First-principles data

(101)-oriented Cu₃Mg₄Hg₄Ga₃Te₁₄ surface (space group #21) by r2SCAN meta-GGA -> surface energy 0.29 J/m2